| crystal | case | method | result |
|---|---|---|---|
| [Ba(C2H3O2)(H2O)7]+ in water | distorted dodecahedral, singlet, ligand bound by 1 carboxyl O; ligand, in any protonation state: acetate | ωB97M-V/SMD//B3LYP-D4 with no outer waters | intrinsic atomic orbital charge on Ba 1.83 e; intrinsic atomic orbital charge on the acetate ligand -0.83 e; mean intrinsic atomic orbital charge per water ligand 0.00 e; intrinsic atomic orbital charge on the most positive H 0.424 e |
| [Ba(NO3)(H2O)8]+ in water | distorted capped square antiprismatic, singlet, ligand bound by 1 O; ligand, in any protonation state: nitrate | ωB97M-V/SMD//B3LYP-D4 with no outer waters | intrinsic atomic orbital charge on Ba 1.82 e; intrinsic atomic orbital charge on the NO3 ligand -0.89 e; mean intrinsic atomic orbital charge per water ligand 0.01 e; intrinsic atomic orbital charge on the most positive H 0.423 e |
| aqueous [Ba(C4H4O6)(H2O)7] | distorted bicapped square antiprismatic, singlet, ligand bound by 2 alcohol OH and 1 carboxyl O, protonated at coordinated alcohol O ×2; ligand, in any protonation state: L-tartrate | ωB97M-V/SMD//B3LYP-D4 with no outer waters | intrinsic atomic orbital charge on Ba 1.82 e; intrinsic atomic orbital charge on the L-tartrate ligand -1.77 e; mean intrinsic atomic orbital charge per water ligand -0.01 e; intrinsic atomic orbital charge on the most positive H 0.422 e |
| [Ba(NH3)(H2O)8]²⁺ in aqueous solution | capped square antiprismatic, singlet | ωB97M-V/SMD//B3LYP-D4 with no outer waters | intrinsic atomic orbital charge on Ba 1.82 e; intrinsic atomic orbital charge on the ammonia ligand 0.03 e; mean intrinsic atomic orbital charge per water ligand 0.02 e; intrinsic atomic orbital charge on the most positive H 0.423 e |